| formula | system | theory | In-S distance (center to ligand) [Å] | S-In-S angle [degrees] |
|---|---|---|---|---|
| gaseous In(SH)2⁻ | singlet, anion of: bis(sulfanyl)indium | ωB97X-D3(BJ) | 2.566 | 92 |